NaCl2F8 (C2/c) by DFT-HSE06 => calculated smallest direct band-gap energy E_g,dir 1.29 eV
Cs2BaPb2S4 (C2/m) by r²SCAN+rVV10 => calculated smallest direct band-gap energy E_g,dir 1.63 eV, calculated SOC-corrected band gap 1.46 eV
NaTbSi2O6 (P-1) by DFT-HSE06 (remark: 4f levels left out) => calculated smallest direct band-gap energy E_g,dir 6.05 eV
GaAl3P4 (P-43m) by GW (G0W0@r²SCAN) => calculated smallest direct band-gap energy E_g,dir 2.60 eV, quasi-particle pole strength at the valence band top 0.77, CBM quasiparticle weight Z 0.80, calculated SOC-corrected band gap 2.58 eV, calculated smallest direct gap including spin–orbit coupling (SOC) 2.58 eV
Rb2H2Te (C2/c) by DFT-HSE06 => calculated smallest direct band-gap energy E_g,dir 4.10 eV, calculated SOC-corrected band gap 3.84 eV, calculated smallest direct gap including spin–orbit coupling (SOC) 3.90 eV
Cs2Tl2PtO6 (C2/m) by DFT-HSE06 => calculated smallest direct band-gap energy E_g,dir 2.64 eV, calculated SOC-corrected band gap 2.32 eV, calculated smallest direct gap including spin–orbit coupling (SOC) 2.61 eV
Rb3CeHo2S6 (C2/m) by DFT-HSE06 (remark: 4f levels left out) => calculated smallest direct band-gap energy E_g,dir 2.94 eV
LaRhO3 (lanthanum rhodate) (Cmcm) by DFT-r2SCAN => calculated smallest direct band-gap energy E_g,dir 0.90 eV [measured: LaRhO3 (Pnma): band gap 1.35 eV]
PH2F3 (Cmc21) by DFT-HSE06 => calculated smallest direct band-gap energy E_g,dir 8.60 eV, calculated SOC-corrected band gap 8.56 eV
Cs2Sr2PuO6 (C2/m) by DFT-HSE06 => calculated smallest direct band-gap energy E_g,dir 2.71 eV
Sm3Re2O9 (P-1) by DFT-HSE06 (remark: 4f levels left out) => calculated smallest direct band-gap energy E_g,dir 1.27 eV, calculated SOC-corrected band gap 1.07 eV, calculated smallest direct gap including spin–orbit coupling (SOC) 1.26 eV
Cu3CdTi4O12 (Im-3) by r²SCAN+U => calculated smallest direct band-gap energy E_g,dir 2.02 eV
Cs2Cu3CoF10 (P-1) by DFT-HSE06 => calculated smallest direct band-gap energy E_g,dir 4.30 eV
CsLaMgTe3 (Cmcm) by DFT-HSE06 => calculated smallest direct band-gap energy E_g,dir 2.65 eV, calculated SOC-corrected band gap 2.27 eV, calculated smallest direct gap including spin–orbit coupling (SOC) 2.39 eV
Cu4OF5 (Pmn21) by DFT-HSE06 => calculated smallest direct band-gap energy E_g,dir 0.41 eV
C14H24F4N4Ti (P-1) by DFT-HSE06 => calculated smallest direct band-gap energy E_g,dir 3.51 eV, calculated SOC-corrected band gap 3.51 eV
BaSr(CO3)2 (C2/c) by DFT-HSE06 => calculated smallest direct band-gap energy E_g,dir 6.80 eV, calculated SOC-corrected band gap 6.66 eV
Sr3Mn2HfO9 (P-3m1) by DFT-HSE06 => calculated smallest direct band-gap energy E_g,dir 3.35 eV, calculated SOC-corrected band gap 3.16 eV
CdPoI (C2/m) by DFT-HSE06 => calculated smallest direct band-gap energy E_g,dir 1.45 eV, calculated SOC-corrected band gap 0.98 eV, calculated smallest direct gap including spin–orbit coupling (SOC) 1.24 eV
K2Na(O2)4 (P-1) by DFT-HSE06 => calculated smallest direct band-gap energy E_g,dir 0.65 eV
ZnSiP (Cm) by DFT-HSE06 => calculated smallest direct band-gap energy E_g,dir 0.66 eV, calculated SOC-corrected band gap 0.17 eV, calculated smallest direct gap including spin–orbit coupling (SOC) 0.66 eV
AgCuAsS4 (I-4) by DFT-HSE06 => calculated smallest direct band-gap energy E_g,dir 0.77 eV
CdBe2Se3 (Fdd2) by DFT-HSE06 => calculated smallest direct band-gap energy E_g,dir 3.34 eV, calculated SOC-corrected band gap 3.24 eV
Ca2CuAuP2 (P-6m2) by DFT-HSE06 => calculated smallest direct band-gap energy E_g,dir 0.35 eV, calculated SOC-corrected band gap 0.00 eV